HISS run on Ag4Al7 (space group P1), neutral Al on the Ag site (Al_Ag) (site 3 of 4), calculated in a cell of 33 atoms finished: DOS near E_F (about ±0.4 eV) = 0.255 states/eV per atom
HSE12 run on Sc3P2 (space group Pnma) finished: DOS near E_F (about ±0.4 eV) = 0.394 states/eV per atom
r²SCAN+rVV10 run on Ti3Ir2NiInAl2 (space group Amm2), neutral Ni-on-Ir antisite, 27-atom cell finished: DOS near E_F (about ±0.4 eV) = 0.435 states/eV per atom
r²SCAN+SOC run on NiAl2 (space group I4/mmm), substitutional Zn impurity at the Al site (Zn_Al) (10-fold site), 1 out of 20 finished: DOS near E_F (about ±0.4 eV) = 0.380 states/eV per atom
DFT-HSE06 run on Nb3Te4 (space group P63/m), Au substituting for Nb, 16.7% Au finished: DOS near E_F (about ±0.4 eV) = 0.312 states/eV per atom
SG4 run on AuAg2Sn (space group I-4m2), substitutional In impurity at the Ag site (In_Ag) (site 1 of 2), 1 out of 16 finished: DOS near E_F (about ±0.4 eV) = 0.345 states/eV per atom
DFT-HSE06 run on LaRuPd2Al4 (space group R-3m), neutral Pd on the Al site (Pd_Al) (13-fold site), calculated in a cell of 32 atoms finished: DOS near E_F (about ±0.4 eV) = 0.306 states/eV per atom
WC run on VCu2 (space group Immm) finished: DOS near E_F (about ±0.4 eV) = 0.855 states/eV per atom
DFT-r2SCAN run on Sc2Se (space group P-3m1), neutral O at an interstitial site (O_i), calculated in a cell of 27 atoms finished: DOS near E_F (about ±0.4 eV) = 0.924 states/eV per atom
v2-sregTM run on PtAl4Si (space group R-3m) finished: DOS near E_F (about ±0.4 eV) = 0.327 states/eV per atom
GFN1-xTB (tight binding) run on Si4C (space group Imm2), neutral Cu at an interstitial site (Cu_i), calculated in a cell of 30 atoms finished: DOS near E_F (about ±0.4 eV) = 0.131 states/eV per atom
DFT-HSE06 run on Ir3RhIn4 (space group I4/mmm), neutral Rh on the In site (Rh_In), calculated in a cell of 32 atoms finished: DOS near E_F (about ±0.4 eV) = 0.371 states/eV per atom
OFR2 run on Ba2ZnSi3 (space group Fmmm), neutral Si-site vacancy (V_Si) (site 2 of 2), calculated in a cell of 24 atoms finished: DOS near E_F (about ±0.4 eV) = 0.470 states/eV per atom
vdW-DF-cx run on Sc3Co2Zn3 (space group P31m), substitutional In impurity at the Zn site (In_Zn), 1 out of 9 finished: DOS near E_F (about ±0.4 eV) = 0.798 states/eV per atom
v2-sregTM run on Mg6Bi2N (space group Fm-3m) finished: DOS near E_F (about ±0.4 eV) = 0.358 states/eV per atom
HSE06+D3(BJ) run on 2H-niobium diselenide (space group P6_3/mmc), substitutional S impurity at the Se site (S_Se), 1 out of 16 (remark: doubtful: the cells may differ in a second way, such as a distortion that only some of them made, so their differences needn't come from the stated change) finished: DOS near E_F (about ±0.4 eV) = 0.511 states/eV per atom